With rev-vdW-DF2, we obtain for the V_S[0] defect (site 3 of 7) in NbW3S7Se (space group P3m1, trigonal) (36-atom simulation cell, with respect to the elemental phases) an E_form of 3.6 eV.
Calculations on the Hf_Sn[0] defect (site 1 of 2) in a sheet of HfNbSn2S8 (36-atom simulation cell, with respect to the elemental phases) with HSE06 (remark: doubtful: it includes the strain energy of another functional's geometry) yield an E_form of -3.8 eV.
Calculations on the C_i[0] defect in Nb6PdGa (space group Pm-3, cubic) (32-atom simulation cell, with respect to the elemental phases) with PBEsol yield an E_form of 1.0 eV.
With r²SCAN, we obtain for the Cu_i[0] defect in YPt2Cu2 (space group I4/mmm, tetragonal) (25-atom simulation cell, with respect to the elemental phases) an E_form of 0.6 eV.
Calculations on a neutral Sc vacancy (site 2 of 3) in Y2Sc3InN6 (space group C2) (36-atom cell, from the pure elements) with mBEEF (remark: doubtful: it includes the strain energy of another functional's geometry) yield an E_form of 9.2 eV.
Calculations on a neutral C interstitial in Ta4Nb3VC8 (space group P2/m) (32-atom cell, from the pure elements) with mBEEF (remark: doubtful: it includes the strain energy of another functional's geometry) yield an E_form of 4.0 eV.
Calculations on a neutral Zn vacancy (site 3 of 3) in La2AgZn4Ge3 (space group P-4m2) (30-atom cell, from the pure elements) with optB88-vdW (remark: doubtful: it includes the strain energy of another functional's geometry) yield an E_form of 0.4 eV.
Calculations on the V_O[0] defect (next to 1 In and 2 Sn) in In2Ga2SnO8 (space group C2/m, monoclinic) (39-atom simulation cell, with respect to the elemental phases) with r²SCAN yield an E_form of 3.9 eV.
Calculations on a neutral Ti vacancy in Ti2AlC (space group R-3m) (28-atom cell, from the pure elements) with vdW-DF-C09 (remark: doubtful: it includes the strain energy of another functional's geometry) yield an E_form of 5.3 eV.
With PET-OMat-S (machine-learned potential), we obtain for the V_Zr[0] defect (14-fold site) in Zr6CoSe2 (space group P31m, trigonal) (27-atom simulation cell, with respect to the elemental phases) an E_form of 2.1 eV.
With r²SCAN, we obtain for the Hf_Cu[0] defect (12-fold site) in Hf3Cu4Si2 (space group P-62m, hexagonal) (27-atom simulation cell, with respect to the elemental phases) an E_form of 1.5 eV.
With r²SCAN, we obtain for the V_Au[0] defect (site 3 of 3) in Ca6Au5Cu (space group Cmmm, orthorhombic) (36-atom simulation cell, with respect to the elemental phases) an E_form of 1.4 eV.
Calculations on the V_Te[0] defect (6-fold site) in TeAs2 (space group P-3m1, trigonal) (tellurium-rich, 63 atoms/cell) with r2SCAN+D3(BJ) (remark: doubtful) yield an E_form of 1.5 eV.
Calculations on the Te_i[0] defect in MnTe2S6 (space group C2/m, monoclinic) (27-atom simulation cell, with respect to the elemental phases) with rVV10 yield an E_form of 1.8 eV.
With r2SCAN+D4, we obtain for the V_O[0] defect (site 2 of 4) in ordered Mg0.75Cd0.125Zn0.125O (space group C2/m, monoclinic) (32-atom simulation cell, with respect to the elemental phases) an E_form of 5.1 eV.
Calculations on the H_i[0] defect in VMo2NbSe8 (space group P-6m2, hexagonal) (36-atom simulation cell, with respect to the elemental phases) with HSE06 (remark: doubtful: it includes the strain energy of another functional's geometry) yield an E_form of 0.3 eV.
Calculations on the Ge_Si[0] defect (site 5 of 8) in ordered Si0.5Ge0.5 (space group R3m, rhombohedral) (silicon-rich, 48 atoms/cell) with r²SCAN yield an E_form of 0.0 eV.
Calculations on a neutral Ca-on-Zn antisite (site 2 of 2) in Ca2Zn2Bi3 (space group P-1) (28-atom cell, from the pure elements) with r2SCAN+rVV10 yield an E_form of -0.8 eV.
With LDA, we obtain for a neutral Zr-on-Bi antisite in Zr6GaBi2 (space group P-62m) (27-atom cell, from the pure elements) (remark: doubtful: it includes the strain energy of another functional's geometry) an E_form of 3.0 eV.
With PBEsol, we obtain for the S_i[0] defect in Pb2SnS2Te (space group P3m1, trigonal) (36-atom simulation cell, with respect to the elemental phases) an E_form of 0.8 eV.
Calculations on a neutral Zr vacancy (site 3 of 3) in HfZr5C5 (space group P-1) (33-atom cell, from the pure elements) with r²SCAN yield an E_form of 6.5 eV.
Calculations on the V_Sn[0] defect in CuSnBiSe3 (space group P21/m, monoclinic) (24-atom simulation cell, with respect to the elemental phases) with r²SCAN yield an E_form of 0.4 eV.
With HSE06, we obtain for the Te_Bi[0] defect in LiGeBiTe3 (space group P3m1, trigonal) (24-atom simulation cell, with respect to the elemental phases) (remark: doubtful: it includes the strain energy of another functional's geometry) an E_form of 1.8 eV.
Calculations on the V_Zn[0] defect in PdCuZnAl (space group P4mm, tetragonal) (32-atom simulation cell, with respect to the elemental phases) with HSE06 (remark: doubtful: it includes the strain energy of another functional's geometry) yield an E_form of 1.3 eV.